Formula	Space group	System	Theory	Electronic density of states near the Fermi level (within about 0.4 eV) [states/eV per atom]
HfZr2TiN4	Pmm2	neutral Zr vacancy (site 2 of 2), 32-atom cell	GGA-PBEsol	0.346
Mg7Li	P-6m2	magnesium-site copper (Cu_Mg) (site 3 of 3), under +0.5% of biaxial strain in the (0001) plane, 1 in 21	GGA-PBEsol	0.369